## rhombohedral MgSe [R3m, #160]
r2SCAN+rVV10 results
root-mean-square displacement of Mg along one axis at 298 K: 0.125 Å
root-mean-square displacement of Se along one axis at 298 K: 0.117 Å

## monoclinic Cu2HgS2Se2Sn [C2, #5]
r2SCAN meta-GGA results
root-mean-square displacement of Cu along one axis at 298 K: 0.139 Å
root-mean-square displacement of Hg along one axis at 298 K: 0.150 Å
root-mean-square displacement of Sn along one axis at 298 K: 0.101 Å
root-mean-square displacement of Se along one axis at 298 K: 0.108 Å
root-mean-square displacement of S along one axis at 298 K: 0.108 Å

## orthorhombic CdSTe4Zn4 [Imm2, #44]
r2SCAN+rVV10 results
root-mean-square displacement of Cd along one axis at 298 K: 0.130 Å
root-mean-square displacement of Zn along one axis at 298 K: 0.124 Å
root-mean-square displacement of Te along one axis at 298 K: 0.108 Å
root-mean-square displacement of S along one axis at 298 K: 0.109 Å

## trigonal F6KLiTi [P312, #149]
r2SCAN meta-GGA results
root-mean-square displacement of K along one axis at 298 K: 0.148 Å
root-mean-square displacement of Li along one axis at 298 K: 0.153 Å
root-mean-square displacement of Ti along one axis at 298 K: 0.118 Å
root-mean-square displacement of F along one axis at 298 K: 0.157 Å

## BiO(IO3) [Pca21]
r2SCAN+rVV10 results
root-mean-square displacement of Bi along one axis at 298 K: 0.085 Å
root-mean-square displacement of I along one axis at 298 K: 0.078 Å
root-mean-square displacement of O along one axis at 298 K: 0.111 Å

## monoclinic Ag2BaSe2SiTe2 [C2, #5]
r2SCAN+rVV10 results
root-mean-square displacement of Ag along one axis at 298 K: 0.204 Å
root-mean-square displacement of Ba along one axis at 298 K: 0.130 Å
root-mean-square displacement of Si along one axis at 298 K: 0.110 Å
root-mean-square displacement of Te along one axis at 298 K: 0.125 Å
root-mean-square displacement of Se along one axis at 298 K: 0.126 Å

## trigonal GeIO6Rb [P312, #149]
r2SCAN meta-GGA results
root-mean-square displacement of Rb along one axis at 298 K: 0.131 Å
root-mean-square displacement of Ge along one axis at 298 K: 0.078 Å
root-mean-square displacement of I along one axis at 298 K: 0.073 Å
root-mean-square displacement of O along one axis at 298 K: 0.092 Å

## monoclinic AsAuO2 [C2, #5]
r2SCAN+rVV10 results
root-mean-square displacement of Au along one axis at 298 K: 0.117 Å
root-mean-square displacement of As along one axis at 298 K: 0.109 Å
root-mean-square displacement of O along one axis at 298 K: 0.141 Å

## rhombohedral Ba4Nb2O12Te [R3m, #160]
r2SCAN meta-GGA results
root-mean-square displacement of Ba along one axis at 298 K: 0.083 Å
root-mean-square displacement of Nb along one axis at 298 K: 0.064 Å
root-mean-square displacement of Te along one axis at 298 K: 0.056 Å
root-mean-square displacement of O along one axis at 298 K: 0.091 Å

## cubic Bi6O19Sr4 [I23, #197]
r2SCAN meta-GGA results
root-mean-square displacement of Sr along one axis at 298 K: 0.114 Å
root-mean-square displacement of Bi along one axis at 298 K: 0.076 Å
root-mean-square displacement of O along one axis at 298 K: 0.106 Å

## Cd3O2S [Cc]
r2SCAN meta-GGA results
root-mean-square displacement of Cd along one axis at 298 K: 0.127 Å
root-mean-square displacement of O along one axis at 298 K: 0.114 Å
root-mean-square displacement of S along one axis at 298 K: 0.129 Å

## hexagonal O12Se2TlV3 [P63, #173]
r2SCAN+rVV10 results
root-mean-square displacement of Tl along one axis at 298 K: 0.203 Å
root-mean-square displacement of V along one axis at 298 K: 0.084 Å
root-mean-square displacement of Se along one axis at 298 K: 0.091 Å
root-mean-square displacement of O along one axis at 298 K: 0.105 Å